{"formula": "monoclinic ZrO₂", "case": "complex formed by an O interstitial and Cl replacing O, charge +1, on the O site with 3 Zr at 2.05 to 2.16 Å, atom: Cl with 4 Zr at 2.45 to 2.93 Å and 10 O at 2.59 to 3.10 Å, part of the defect", "xc": "r²SCAN ΔSCF", "remark": "such values missed their lab check, which had only other elements", "Cl 2p core-level binding energy shift relative to substitutional Cl on the O site in charge state +1 [eV]": -0.12, "initial-state contribution to the Cl 2p core-level shift relative to substitutional Cl on the O site in charge state +1 [eV]": -0.08, "final-state contribution to the Cl 2p core-level shift relative to Cl on the O site in charge state +1 [eV]": -0.04}